magnesium and niobium co-doped Hf$_{0.5}$Zr$_{0.5}$O$_2$, monoclinic P21/c polymorph, 6.25% and 12.5% of cation sites respectively, stress-free, Hf$_{13}$Zr$_{13}$Nb$_4$Mg$_2$O$_{64}$ SQS supercell, one configuration / GGA-PBEsol (remark: not checked against measurements) / mean optical permittivity 5.26
Hf$_{0.5}$Zr$_{0.5}$O$_2$ (polar orthorhombic, Pca2_1) co-doped with Gd on 6.25% and Si on 3.12% of cation sites, with charge-compensating vacancies on 1.56% of the O sublattice, stress-free, Zr$_{15}$Hf$_{14}$Gd$_2$SiO$_{63}$ SQS supercell, one configuration / DFT-LDA (remark: not checked against measurements) / mean optical permittivity 5.21
Hf$_{0.5}$Zr$_{0.5}$O$_2$ (polar orthorhombic Pca2₁) doped with Tm on 6.25% of the cation sublattice and charge-balanced by vacancies on 1.56% of O sites, stress-free, Hf$_{15}$Zr$_{15}$Tm$_2$O$_{63}$ SQS supercell, one configuration / GGA-PBEsol (remark: not checked against measurements) / mean optical permittivity 5.25
Pca2₁ HfO$_2$ with 3.12% La on cation sites and 1.56% H on anion sites, stress-free, Hf$_{31}$LaO$_{63}$H SQS supercell, one configuration / DFT-LDA (remark: not checked against measurements) / mean optical permittivity 5.17
zinc and tungsten co-doped Hf$_{0.5}$Zr$_{0.5}$O$_2$, monoclinic P21/c polymorph, 6.25% and 6.25% of cation sites respectively, stress-free, Hf$_{14}$Zr$_{14}$Zn$_2$W$_2$O$_{64}$ SQS supercell, one configuration / r2SCAN+rVV10 (remark: not checked against measurements) / mean optical permittivity 4.87
ZrO$_2$ in the tetragonal P42/nmc structure with Y replacing 12.5% of the cations, charge-balanced by vacancies on 3.12% of the O sites, on a (001) polar-phase template at 0% epitaxial strain, in its own energetically favored orientation, one Zr$_{28}$Y$_4$O$_{62}$ quasirandom configuration / r2SCAN+rVV10 (remark: not checked against measurements; the tetragonal cell is distorted, and is tetragonal only on average) / mean optical permittivity 4.91
scandium and tungsten co-doped HfO$_2$, monoclinic P21/c polymorph, 12.5% and 6.25% of cation sites respectively, stress-free, Hf$_{26}$Sc$_4$W$_2$O$_{64}$ SQS supercell, one configuration / GGA-PBEsol (remark: not checked against measurements) / mean optical permittivity 5.15
tetragonal (P42/nmc) ZrO2 with Y on 3.12% of the cation sites and Cl on 1.56% of the anion sites, stress-free, one quasi-random Zr31YO63Cl cell / r²SCAN (remark: not checked against measurements; the tetragonal cell is distorted, and is tetragonal only on average; the cell is held, and may deform if free) / mean optical permittivity 4.97
tetragonal (P42/nmc) ZrO2 with Al on 6.25% of the cation sites and Cl on 3.12% of the anion sites, stress-free, one quasi-random Zr30Al2O62Cl2 cell / r²SCAN (remark: not checked against measurements) / mean optical permittivity 4.96
oxygen-deficient tetragonal Hf$_{0.5}$Zr$_{0.5}$O$_2$ (P42/nmc), 3.12% of O sites vacant with no charge compensation, on a (001) polar-phase template at -2% epitaxial strain, in its own energetically favored orientation, one Hf$_{16}$Zr$_{16}$O$_{62}$ quasirandom configuration / GGA-PBEsol (remark: not checked against measurements) / mean optical permittivity 5.91
tetragonal HfO$_2$:La,P (P42/nmc, 6.25% La and 6.25% P relative to all cations), stress-free, Hf$_{28}$La$_2$P$_2$O$_{64}$ SQS supercell, one configuration / HSE (remark: not checked against measurements; the tetragonal cell is distorted, and is tetragonal only on average; the cell is held, and may deform if free) / mean optical permittivity 4.29
monoclinic (P21/c) ZrO2 with Ca on 6.25% of the cation sites and Ta on 12.5% of the cation sites, stress-free, one quasi-random Zr26Ta4Ca2O64 cell / HSE (remark: not checked against measurements) / mean optical permittivity 4.51
Y/Mo co-substituted Pca2₁ HfO$_2$ (Y on 12.5% of cation sites, Mo on 6.25% of cation sites), stress-free, Hf$_{26}$Y$_4$Mo$_2$O$_{64}$ SQS supercell, one configuration / r²SCAN (remark: not checked against measurements) / mean optical permittivity 4.82
tetragonal (P42/nmc) Hf0.5Zr0.5O2 with Sr on 3.12% of the cation sites and Ta on 6.25% of the cation sites, stress-free, one quasi-random Zr15Hf14Ta2SrO64 cell / r2SCAN+rVV10 (remark: not checked against measurements; the tetragonal cell is distorted, and is tetragonal only on average) / mean optical permittivity 4.95
tetragonal HfO$_2$:Sc,Mo (P42/nmc, 12.5% Sc and 6.25% Mo relative to all cations), stress-free, Hf$_{26}$Sc$_4$Mo$_2$O$_{64}$ SQS supercell, one configuration / GGA-PBEsol (remark: not checked against measurements; the tetragonal cell is distorted, and is tetragonal only on average) / mean optical permittivity 5.35
Hf$_{0.5}$Zr$_{0.5}$O$_2$ (polar orthorhombic, Pca2_1) co-doped with La on 6.25% and Gd on 6.25% of cation sites, with charge-compensating vacancies on 3.12% of the O sublattice, stress-free, Hf$_{14}$Zr$_{14}$La$_2$Gd$_2$O$_{62}$ SQS supercell, one configuration / r²SCAN (remark: not checked against measurements) / mean optical permittivity 4.75
Ba/Mo co-substituted Pca2₁ ZrO$_2$ (Ba on 3.12% of cation sites, Mo on 3.12% of cation sites), stress-free, Zr$_{30}$BaMoO$_{64}$ SQS supercell, one configuration / HSE (remark: not checked against measurements) / mean optical permittivity 4.68
P21/c polymorph of HfO$_2$ with an overall cation-site La occupancy of 6.25%, a compensating O-site vacancy fraction of 1.56% and the dopants ordered to fill contiguous cation planes one at a time, perpendicular to the polar polymorph's c axis, fully relaxed Hf$_{30}$La$_2$O$_{63}$ supercell / DFT-LDA (remark: not checked against measurements) / mean optical permittivity 4.98
Hf$_{0.75}$Zr$_{0.25}$O$_2$:Y (12.5 cat%) in the monoclinic P21/c phase with compensating V_O on 3.12% of sites, stress-free, Hf$_{21}$Zr$_7$Y$_4$O$_{62}$ SQS supercell, one configuration / HSE (remark: not checked against measurements) / mean optical permittivity 4.20
HfO$_2$:S in the polar Pca21 orthorhombic phase, 6.25% anion-site substitution, fully relaxed Hf$_{32}$O$_{60}$S$_4$ supercell / r²SCAN (remark: not checked against measurements) / mean optical permittivity 5.12
ZrO$_2$ in the tetragonal P42/nmc structure with La replacing 6.25% of the cations and Cl replacing 3.12% of the anions, stress-free, Zr$_{30}$La$_2$O$_{62}$Cl$_2$ SQS supercell, one configuration / HSE (remark: not checked against measurements; the tetragonal cell is distorted, and is tetragonal only on average) / mean optical permittivity 4.66
tetragonal (P42/nmc) Hf0.75Zr0.25O2 with Mg on 3.12% of the cation sites and compensating vacancies on 1.56% of the O sites, stress-free, one quasi-random Hf23Zr8MgO63 cell / DFT-LDA (remark: not checked against measurements) / mean optical permittivity 5.24
HfO$_2$ in the tetragonal P42/nmc structure with K replacing 6.25% of the cations, charge-balanced by vacancies on 4.69% of the O sites, stress-free, Hf$_{30}$K$_2$O$_{61}$ SQS supercell, one configuration / HSE (remark: not checked against measurements; the tetragonal cell is distorted, and is tetragonal only on average; the cell is held, and may deform if free) / mean optical permittivity 4.28
tetragonal (P42/nmc) HfO2 with Si on 3.12% of the cation sites and Ce on 3.12% of the cation sites, stress-free, one quasi-random Hf30SiCeO64 cell / r²SCAN (remark: not checked against measurements; the tetragonal cell is distorted, and is tetragonal only on average) / mean optical permittivity 4.72
ZrO$_2$ in the tetragonal P42/nmc structure with Nd replacing 6.25% of the cations, charge-balanced by vacancies on 1.56% of the O sites, on a (001) polar-phase template at -2% epitaxial strain, in its own energetically favored orientation, one Zr$_{30}$Nd$_2$O$_{63}$ quasirandom configuration / r2SCAN+rVV10 (remark: not checked against measurements) / mean optical permittivity 5.06
tetragonal HfO$_2$:Al,P (P42/nmc, 9.38% Al and 9.38% P relative to all cations), stress-free, Hf$_{26}$Al$_3$P$_3$O$_{64}$ SQS supercell, one configuration / GGA-PBEsol (remark: not checked against measurements; the tetragonal cell is distorted, and is tetragonal only on average; the cell is held, and may deform if free) / mean optical permittivity 4.79
tetragonal (P42/nmc) ZrO2 with Sc on 12.5% of the cation sites and compensating vacancies on 3.12% of the O sites, clamped to the polar phase's (111) plane at 0% biaxial strain, in its own lowest orientation, one quasi-random Zr28Sc4O62 cell / r²SCAN (remark: not checked against measurements) / mean optical permittivity 4.98
yttrium and molybdenum co-doped ZrO$_2$, monoclinic P21/c polymorph, 6.25% and 3.12% of cation sites respectively, stress-free, Zr$_{29}$Y$_2$MoO$_{64}$ SQS supercell, one configuration / GGA-PBEsol (remark: not checked against measurements) / mean optical permittivity 5.39
polar orthorhombic (Pca21) Hf0.5Zr0.5O2 with Pr on 12.5% of the cation sites and compensating vacancies on 3.12% of the O sites, stress-free, one quasi-random Hf14Zr14Pr4O62 cell / GGA-PBEsol (remark: not checked against measurements) / mean optical permittivity 5.19
polar orthorhombic (Pca21) HfO2 with Y on 6.25% of the cation sites and Mo on 3.12% of the cation sites, stress-free, one quasi-random Hf29Y2MoO64 cell / r²SCAN (remark: not checked against measurements) / mean optical permittivity 4.80
magnesium and tungsten co-doped Hf$_{0.5}$Zr$_{0.5}$O$_2$, monoclinic P21/c polymorph, 6.25% and 6.25% of cation sites respectively, stress-free, Hf$_{14}$Zr$_{14}$Mg$_2$W$_2$O$_{64}$ SQS supercell, one configuration / DFT-LDA (remark: not checked against measurements) / mean optical permittivity 5.24
monoclinic (P21/c) Hf0.5Zr0.5O2 with La on 9.38% of the cation sites and V on 9.38% of the cation sites, stress-free, one quasi-random Hf13Zr13La3V3O64 cell / GGA-PBEsol (remark: not checked against measurements) / mean optical permittivity 5.46